Simulation summary

C49-TiSi$_2$(010) contact on Si$_{0.5}$Ge$_{0.5}$(001) with B at the Ge or Si site of the interface (sheet concentration of 1.62×10¹⁴ atoms/cm²) was studied in DFT-r2SCAN (remark: another sort of site lies lower; the reference site may not be converged; an idealized interface; this method failed its lab check), where its interface segregation energy with respect to a bulk-like site in Si$_{0.5}$Ge$_{0.5}$ equals -0.37 eV, its impurity segregation energy at the interface with respect to the C49-TiSi$_2$ bulk equals 0.40 eV and its dopant transfer energy from bulk Si$_{0.5}$Ge$_{0.5}$ to bulk C49-TiSi$_2$ equals -0.77 eV.
tetragonal copper dialuminide (110) on tetragonal Rb$_2$HgO$_2$ (001) was studied in r2SCAN+rVV10, where its d$_{min}$ (film–substrate) equals 1.81 angstrom and its interface dipole Δ equals 3.94 eV.
cubic aluminum phosphide (110) on an orthorhombic OsAs$_2$ (010) substrate was studied in r2SCAN+rVV10 with HSE06 band edges, where its valence band offset ΔE$_v$ (positive if lower in the substrate) equals -0.16 eV and its conduction band offset ΔE$_c$ (positive if lower in the substrate) equals 0.85 eV.
Within r2SCAN with hybrid band edges, amorphous Al0.8Y0.2O1.29N0.14 on 4H-SiC (remark: a learned potential made the glass) is found to have a valence band offset (barrier for holes) of 2.022 eV.